Simulation summary

1. Ga4As3P [No. 215], XPS Ga 2p3/2 signal: hybrid DFT (HSE06) binding energy relative to the valence band maximum 1113.69 eV